Calculated properties

HSE gives Au on Mo's site in 2H-MoTe2 (space group P63/mmc) (remark: this charge state isn't settled) a nearest-neighbor Au-Te distance (charge state +1) of 2.65 Å, an off-center displacement of Au (charge state +1) of 0.66 Å, a nearest-neighbor Au-Te distance (charge state 0) of 2.64 Å, an off-center displacement of Au (charge state 0) of 0.69 Å, a nearest-neighbor Au-Te distance (charge state -1) of 2.64 Å and an off-center displacement of Au (charge state -1) of 0.74 Å.